Q: What does r2SCAN + SOC give for conduction electrons in sodium orthoantimonate (Na<sub>3</sub>SbO<sub>4</sub>) (space group P2/c, No. 13)?
A: The Seebeck coefficient (1e+18 cm⁻³ doping, 300 K) is -378 μV/K, the Seebeck coefficient (1e+19 cm⁻³ doping, 300 K) is -190 μV/K and the Seebeck coefficient (1e+20 cm⁻³ doping, 300 K) is -57 μV/K.

Task: estimate the HSE06 + SOC result for electrons in wurtzite AlP (space group P63mc).
Answer: Seebeck coefficient (1e+18 cm⁻³ doping, 300 K) -506 μV/K, Seebeck coefficient (1e+19 cm⁻³ doping, 300 K) -310 μV/K, Seebeck coefficient (1e+20 cm⁻³ doping, 300 K) -140 μV/K and Seebeck coefficient (1e+21 cm⁻³ doping, 300 K) -60 μV/K